Calculated properties

1. bare buckled-dimer Ge(100)-p(2×2) surface, band of the Ge-N stretch of N bonded to two C and Ge (one mode per cell) at the reacting site after the step Hf(NMe2)4 → Hf(NMe2)3* + NMe2*, cell area 1.3 nm²: rev-vdW-DF2 (remark: not checked against measurements; the product may have lower forms) infrared intensity per cell for polarization perpendicular to the surface 1.7 km/mol
2. dimerized Si(100) (2×1) with a single F chemisorbed on every dimer atom, one impact of a neutral 25 eV F atom, 0° incidence (along the normal), aimed 0.1 Å from the top Si atom, passing an F 1.5 Å above the top at 0.59 Å and an Si at the top at 0.10 Å, slab temperature 0 K, depths from the uppermost host atom, positive into the slab: r2SCAN molecular dynamics (remark: one trajectory, not a mean) projectile's kinetic energy 0.6 fs into the simulation 25.24 eV, projectile's kinetic energy 4.5 fs into the simulation 25.16 eV, projectile's kinetic energy 8.5 fs into the simulation 24.04 eV, projectile's kinetic energy 12.8 fs into the simulation 14.87 eV, projectile's kinetic energy 16.9 fs into the simulation 9.65 eV, projectile's kinetic energy 18.7 fs into the simulation 10.20 eV
3. AlSb, Al-site W (W_{Al}), defect charge +1, spin moment 2 μB, concentration 1·10²⁰ cm⁻³, neglecting scattering by free electrons and holes: PBEsol (partly with r2SCAN force constants) + T-matrix and Boltzmann transport (remark: the same calculation in r2SCAN missed its lab check on dopants that give free carriers; leaves out scattering by the defect's spin or reorientation) lattice thermal conductivity κL at 300 K in the mass-only approximation for defect scattering 20.1 W m-1 K-1
4. bare CoSi2(111), ending in a Si-Co-Si trilayer, ordered monolayer of the amine C12H27N (R-NH2 → RNH2*, R = dodecyl), 3.28 × 10¹⁴ molecules/cm², 2 per cell: rev-vdW-DF2 (remark: this kind of calculation missed its lab check) monolayer thickness (top atom of the uncoated surface to top atom of the molecules, excluding H) 10.7 Å
5. amorphous In-Ga-Zn-O (In:Ga:Zn = 5:1:3), Zn atom (bonded to 5 O; 3.36 Å from the defect) at an O vacancy holding one H (charge +1; as H on metal; the missing O was bonded to 1 In, 1 Ga and 1 Zn; nearest metals Ga at 1.7 Å, Zn at 1.8 Å, In at 2.3 Å, Zn at 3.4 Å and In at 3.5 Å): HSE06 on r2SCAN geometries (remark: such values missed their lab check; a learned potential made the glass) QCC C_Q for Zn-67 17.3 MHz
6. short-circuited Mo(110)/ZrO2(001)/Mo(110) capacitor with a polar Pca2_1 film, 8 cation planes thick, electrodes of bcc molybdenum strained to match the film, sharp single-domain model, polarization counted from cubic fluorite, 1/2 O removed and 1/2 F added for every outermost cation at the top interface, polarized toward the top interface: HSE06 band edges on the r2SCAN+rVV10 line-up (remark: this method missed its lab check) electron SBH at the interface on the tail side of the polarization vector 1.87 eV, Schottky barrier for electrons ΦBn (P toward the contact) 2.04 eV, hole SBH at the interface on the tail side of the polarization vector 3.67 eV, hole injection barrier at the electrode to which the polarization points 3.50 eV
7. the reactant complex of the gas-phase ligand exchange BH(CH3)2 + BH3 → BH2CH3 + BH2CH3, singlet: ωB97X-D3(BJ) entropy relative to the separated reactants at 298 K and 1 bar -168.5 J/(mol K), B-B bond length for the extra bond linking the two reactants 1.78 Å, boron–boron Mayer bond order for the additional bond joining the two reactants 0.34, hydrogen–boron interatomic distance for the additional bond joining the reactants 1.29 Å, Mayer bond order of the extra hydrogen–boron bond connecting the two reactant fragments 0.52, sum of Hirshfeld atomic charges Σq over the fragment from reactant 1 0.06 e
8. gas-phase protolysis YCp3 + CH3OH → Y(CH3O)Cp2 + CpH: transition-state theory with Eckart tunneling on PBE0-D3(BJ)//ωB97X-D3(BJ) (remark: the same calculation in ωB97M-V missed its lab check on rates) log10 of the high-pressure-limit rate constant (cm³ molecule⁻¹ s⁻¹) at 100 °C -13.8, log10 of the high-pressure-limit rate constant (cm³ molecule⁻¹ s⁻¹) at 200 °C -13.8, log10 of the high-pressure-limit rate constant (cm³ molecule⁻¹ s⁻¹) at 300 °C -13.8, log10 of the high-pressure-limit rate constant (cm³ molecule⁻¹ s⁻¹) at 400 °C -13.7
9. GaN, Ga-site Fe next to a F interstitial defect (Fe_{Ga}–F_{i}), net magnetization 3 μB (q = +1), 4 μB (q = 0), metastable geometry for q = 0: r²SCAN (remark: the same atoms are lower as another defect; may be a broken-symmetry spin state; the pair isn't bound at some charges; such energies were too low in their lab check) vertical transition energy for radiative electron capture, initial charge state +1 1.49 eV, vertical excitation energy from the VBM to the defect level, initial charge state +1 0.87 eV
10. HfCl4 + BBr3 → HfBrCl3 + BBr2Cl TS (ligand exchange, gas phase), spin multiplicity 1, reaction step 1/2: ωB97X-D3(BJ) d(B–Cl) for the bond formed by the reaction 2.44 Å, Mayer bond order of the new B–Cl bond made by the reaction 0.33
11. an In vacancy near the interface of Al2O3 on cation-terminated In0.5Ga0.5As(001), 9.3 Å into the In0.5Ga0.5As from interface 2, the lower cation-terminated (001) face of In0.5Ga0.5As against Al2O3, at a site bonded to 4 As: HISS (remark: one site in one model; one charge is only metastable; the same calculation in HSE06 missed its lab check) energy of the -2/-3 transition level relative to the valence-band edge of In0.5Ga0.5As 0.86 eV
12. hydroxyl-terminated α-Al2O3(0001) at a bridging OH coverage of 15.3 nm⁻², Al atom (in AlHO; bonded to O, and to 3 O of the surface) of the adsorbed product of the step (O)2AlCl* + H2O → (O)2Al(OH)* + HCl (earlier: AlCl3 monomer binds at O-H and loses Cl as HCl, then the grafted group loses Cl as HCl to another O-H), surface coverage 0.73 nm⁻²: r2SCAN+rVV10 (remark: the product may have lower forms) d_Al-O 1.72 Å, minimum adsorbate–substrate bond length d(Al–O) 1.73 Å, d_max(Al–O_surf) 1.86 Å, height above the topmost non-hydrogen atom of the adsorbate-free surface 0.7 Å
13. AlH(CH3)2 adsorbate on the Al termination of RuAl(100) with an existing CO adlayer (11.2 CO nm⁻²), surface cell area 1.07 nm²: optB88-vdW//rev-vdW-DF2 (remark: the same calculation in rev-vdW-DF2 missed its lab check on clean surfaces; an adsorbed state may be short-lived) adsorbate binding energy (negative = attractive) -0.43 eV
14. AlI3 on Al/Sc-terminated Al3Sc(111) with 4.3 preadsorbed N(CH3)2 per nm², surface cell area 1.16 nm²: rev-vdW-DF2 (remark: this method missed its lab check on clean surfaces; an adsorbed state may be short-lived; it binds differently on the clean surface) change in E_ads with respect to the pristine surface (positive = less strongly bound) 1.74 eV
15. second transition state in the aqueous cleavage of the Ge-O bond of GeH(GeH3)2-OH (a cluster model of germanium) by OH⁻, 3 further explicit waters, etchant at 1 mol/L, associative path; at this point: Ge-O breaks and H transfer: ωB97M-V/SMD//B3LYP-D4 Ge-O Wiberg bond order (bond to the leaving group) 0.11, IAO partial charge of the central Ge 0.57 e, q_IAO(leaving O) -0.85 e
16. a-In-Ga-O (cation ratio In:Ga = 1:5), O atom (bonded to 3 Ga; 3.70 Å from the defect) at interstitial H (charge +1; as a hydroxyl; nearest metals Ga at 2.4 Å, Ga at 2.6 Å, Ga at 2.7 Å, In at 2.8 Å and In at 2.9 Å): HSE06 on r2SCAN geometries (remark: such values missed their lab check; a learned potential made the glass) ¹⁷O quadrupolar coupling constant C_Q 5.57 MHz
17. Ru(10-10) with 1.1×10¹⁴ F/cm² on its terrace, etch step *RuO2 + *F → RuO2F(g) (the Ru is an adatom, and takes F from the terrace), 0.92 nm² surface cell: transition-state theory on r2SCAN+rVV10 (remark: not checked against measurements; its electronic state is in doubt; r2SCAN+rVV10's magnetism here may be an artefact; the products lie above the transition state) log10 of the barrier-crossing rate constant in s⁻¹ at 25 °C -0.1, log10 of the barrier-crossing rate constant in s⁻¹ at 250 °C 5.3, log10 of the barrier-crossing rate constant in s⁻¹ at 600 °C 8.2
18. zinc-blende BN, N-site O next to a B vacancy defect (O_{N}–Vac_{B}), charge -1, spin 1/2, about Cs symmetry, nucleus: O with 3 B at 1.52 Å, part of the defect, 2.82 Å from the atom with the most spin: DD-PBE0 on HSE06 geometries ¹⁷O isotropic hyperfine coupling constant 3.20 MHz, anisotropic ¹⁷O hyperfine coupling constant b (A∥ = a + 2b) -0.48 MHz, ¹⁷O CQ 8.51 MHz, Voronoi spin population of the atom 0.001 electrons
19. Os on Pd's site in free-standing monolayer PdSe2 (pentagonal): HSE (remark: such values missed their lab check) transition level ε(+/0) measured from the VBM -0.03 eV, transition level ε(+/0) measured down from the CBM 2.24 eV, charge-state transition energy E(+1/0) on the absolute vacuum scale -6.00 eV, transition level ε(0/-) measured from the VBM 1.75 eV, transition level ε(0/-) measured down from the CBM 0.47 eV, charge-state transition energy E(0/-1) on the absolute vacuum scale -4.23 eV
20. a-In-Ga-O (cation ratio In:Ga = 2:1), O atom (neighbours Ga at 2.01 Å (which has 5 O), In at 2.14 Å (5 O), In at 2.15 Å (6 O), In at 2.37 Å (6 O)), defect-free quenched configuration #4, spectral broadening 1 eV, measured ZnO peak used as the energy calibration standard: r2SCAN with a full core hole (remark: such values missed their lab check; a learned potential made the glass) O K-edge XANES onset energy at σ = 0.25 Mb 531.85 eV, normalized first moment of the O K-edge XAS spectrum over 528–548 eV 538.58 eV, O K-edge XAS peak position (1st of 3 peaks) 533.3 eV, O K-edge XAS peak position (peak 2 of 3) 537.4 eV, O K-edge XAS peak energy E_peak (3rd of 3) 540.6 eV
21. MoN (No. 62), interstitial Be (Be_{i}) diffusion, setting with b shortest and a longest: RPBE on r2SCAN geometries (remark: not checked against measurements; the perfect host can distort, which makes this less sure) barrier to migration parallel to the (100) plane 2.82 eV, upper limit on the migration energy for diffusion in all three dimensions 3.39 eV, transition-state solution energy of Be, highest saddle, vs. elemental bulk Be 4.78 eV
22. HfZrO4 (Pc), vacancy of O next to a vacancy of O, on the O site with 2 Hf + 1 Zr neighbours at a mean 2.11 Å and the O site with 2 Hf + 2 Zr neighbours at a mean 2.19 Å, net spin 0 μB at charge +2 and 1 μB at charge +1: DD-r2SCAN (remark: a lower electronic state was found; the host also self-traps holes; such values missed their lab check) vertical emission energy for radiative capture of a hole by the defect in charge state +1 2.96 eV, vertical excitation energy from the VBM to the defect level, initial charge state +2 5.42 eV
23. bixbyite In2O3, In-site Gd (Gd_{In}), C2 site of the In sublattice, no net charge, 1x10^20 defects per cm^3: HSE06 (partly with r2SCAN force constants) + T-matrix and Boltzmann transport (remark: the same calculation in r2SCAN missed its lab check) mean phonon scattering rate at 0.5 THz due solely to defect-induced IFC changes 0.0034 ns⁻¹, mean phonon scattering rate at 1 THz due solely to defect-induced IFC changes 0.053 ns⁻¹, mean phonon scattering rate at 1.5 THz due solely to defect-induced IFC changes 0.29 ns⁻¹, mean phonon scattering rate at 2 THz due solely to defect-induced IFC changes 1.2 ns⁻¹, mean phonon scattering rate at 3 THz due solely to defect-induced IFC changes 8.9 ns⁻¹, mean phonon scattering rate at 4 THz due solely to defect-induced IFC changes 8.6 ns⁻¹
24. gas-phase ligand exchange MoHCp(CO)3 + AlCl3 → MoCpCl(CO)3 + AlHCl2: ωB97M-V//ωB97X-D3(BJ) (remark: not checked against measurements; the saddle lies below the separated products) singlet TS enthalpy relative to isolated reactants (T = 298 K) 64.9 kJ/mol
25. a-Ga-Zn-O (cation ratio Ga:Zn = 1:1), Zn atom (bonded to 4 O; 3.65 Å from the defect) at an O vacancy holding two H (charge +2; as one H on metal and a hydroxyl; the missing O was bonded to 2 Ga and 1 Zn; nearest metals Ga at 1.7 Å, Ga at 1.9 Å, Zn at 2.3 Å, Zn at 2.7 Å and Ga at 3.4 Å): LAK on r2SCAN geometries (remark: such values missed their lab check; a learned potential made the glass) QCC C_Q for Zn-67 14.0 MHz
26. Si40C44H60 model of a-SiC:H at 42 at% H, reaction Si-Si + CH3OH → Si-OCH3 + H-Si of one molecule with one Si-Si bond, at one 2.39 Å bond picked for a low transition state, with the attacked Si bonded to 2 C and 2 Si, and the leaving Si to 1 H, 2 C and 1 Si at angles of 98°, 116° and 116° to the bond, before the molecule comes: r2SCAN+rVV10 (remark: the glass is a bond-switching model) net Bader charge of the silicon atom under attack 1.65 e, Bader charge on the leaving Si atom 2.00 e
27. AlH(CH3)2* → Al(CH3)2* + H* on Cl-precovered Al/Ni-terminated NiAl(110) (7.5 Cl/nm²), surface cell area 0.94 nm²: rev-vdW-DF2 (remark: this method puts whole depositions too far uphill; the layer rearranges into a higher form than its reference, and a lower one may exist) reaction energy with each species adsorbed separately -0.22 eV
28. amorphous In-Ga-Zn-O (In:Ga:Zn = 4:1:1), Ga atom (bonded to 4 O; 2.85 Å from the defect) at an O vacancy with one H 4.2 Å away (charge -1; as H on metal; the missing O was bonded to 1 In and 2 Ga; the metals nearest to the vacant site are Zn at 1.7 Å, In at 1.8 Å, In at 2.3 Å, In at 2.4 Å and Ga at 3.5 Å): LAK on r2SCAN geometries (remark: such values missed their lab check; a learned potential made the glass; metals trap two of the electrons, and in HSE06 such forms are almost never as stable as charge +1) ⁷¹Ga quadrupolar coupling constant C_Q 18.8 MHz
29. amorphous SiO2 with 4.1 OH per nm², band of the rock of CH3 bonded to N (mixed with the antisymmetric deformation of CH3 bonded to N; the highest in wavenumber of 3 such; one mode per cell) at the reacting site before the step O-H* + (O)2Hf(C5H5)(NMe2)* → (O)3Hf(C5H5)* + HNMe2 (earlier: HfCp(NMe2)3 binds at O-H and loses NMe2 as HNMe2, then the grafted group loses NMe2 as HNMe2 to another O-H), 1.5 nm² cell: rev-vdW-DF2 (remark: such values missed their lab check in r2SCAN+rVV10; one small patch, and a learned potential made the glass) harm. freq. 1239 cm-1
30. (111)-oriented LiF surface (No. 225), complementary Li and F terminations from cleaving a 1.15 Å interplanar gap, 16.1 Å slab, geometry optimized with 1×1 periodicity: r²SCAN (remark: a lower structure may be missing; may depend on the slab's thickness) workfunction (on the side cut with Li outermost) 4.37 eV, workfunction (on the side cut with F outermost) 11.10 eV
31. Ag at the coincidence interface of Ru(0001) with O-terminated α-quartz SiO2(0001), one solute atom per 0.82 nm², matched at 13:4 surface cells, rotated by 13.9°, SiO2 strained by -0.9% and -0.9%: r²SCAN (remark: this method missed its lab check; an idealized interface, with no sites tried inside the SiO2; the fracture surfaces are metastable; the bare oxygen-rich face may have a lower form) Rice-Wang change in work of separation per solute atom, solute on the Ru fracture surface (negative if embrittling) -0.26 eV, change in work of separation per unit area (solute on the Ru fracture surface) -0.05 J/m2
32. S vacancy with added H near the interface of amorphous HfO2 on monolayer WS2, located in the single layer of WS2, 1.5 Å off interface #1: r2SCAN+rVV10 (remark: one site in one model; the passivant doesn't stay bonded at the defect; its depth differs with its charge; not checked against measurements) dissociation energy for release of a free H atom, defect charge q = 0 in both initial and final states 2.95 eV, dissociation energy for release of a free H atom, defect charge q = -1 in both initial and final states 2.66 eV, energy released on binding a free H atom, Fermi level at the valence band maximum of monolayer WS2 4.15 eV, ΔEb (positive if bound) vs. a free H atom, EF = (E_VBM + E_CBM)/2 of monolayer WS2 3.29 eV, Eb relative to an isolated H atom (positive if bound), EF at the conduction-band minimum of monolayer WS2 2.66 eV